DFT results

At the HSE06@PBE level, orthorhombic Cd$_2$SnZnO$_4$ (#25) (-0.5% uniaxial strain along [001]) shows a computed E$_{gap}$ of 1.39 eV.
According to rev-vdW-DF2, monoclinic NbTi$_3$O$_8$ (#10) has a computed E$_{gap}$ of 0.00 eV.
According to DFT-PBE, TaCo6Ge6 (P6/mmm) (+2% uniaxial strain along [1-100]) has a computed E$_{gap}$ of 0.00 eV.
At the DFT-HSE06 level, monoclinic NaLi$_3$H$_8$N$_4$ (#5) (at 3 GPa) shows a computed E$_{gap}$ of 4.61 eV.
At the DFT-HSE06 level, CaAgAs (P63/mmc) shows a computed E$_{gap}$ of 0.44 eV.
According to PBEsol+SOC, tetragonal TeSe (#123) has a computed E$_{gap}$ of 0.00 eV. As measured, Se0.5Te0.5 (alloy, P3121) has an optical gap of 0.75 eV (approximate, nominal composition, optical absorption).
According to HSE06@PBE, a nanosheet of Ga$_3$TeS$_2$ (+3% uniaxial strain in its plane, at right angles to a shortest lattice vector) has a computed E$_{gap}$ of 2.13 eV.
At the DFT-r2SCAN level, tetragonal Hf$_2$SnSiO$_8$ (#119) shows a computed E$_{gap}$ of 4.20 eV.
According to DFT (LDA), hexagonal KCo$_2$Zn$_9$ (#191) has a computed E$_{gap}$ of 0.00 eV.
According to r2SCAN+rVV10, Ti2TaNbRu4 (P4/mmm) (-1% uniaxial strain along [110]) has a computed E$_{gap}$ of 0.00 eV.
According to DFT-PBEsol, purple plague (AuAl$_2$) (-1% uniaxial strain along [111]) has a computed E$_{gap}$ of 0.00 eV. Experiment gives unstrained AuAl2 (Fm-3m) a band gap of 0 eV (a metal, no gap).
According to LDA (VWN), CdCoO2 (R-3m) has a computed E$_{gap}$ of 0.00 eV.
At the HSEsol level, t-ZrO$_2$ shows a computed E$_{gap}$ of 5.66 eV. When ZrO2 (P42/nmc) is measured, the band gap is 5.8 eV (tetragonal).
At the DFT-PBEsol level, low cristobalite (SiO$_2$) shows a computed E$_{gap}$ of 5.51 eV. As measured, SiO2 (amorphous, fused silica) has a band gap of 9.0 eV (298 K).
At the RPBE+D3 level, InGaTe2 (P-6m2) shows a computed E$_{gap}$ of 0.32 eV.
At the GLLB-SC level, wurtzite MgS (#186) (+1.6% biaxial strain in the (0001) plane, other dimensions held) shows a computed E$_{gap}$ of 6.04 eV.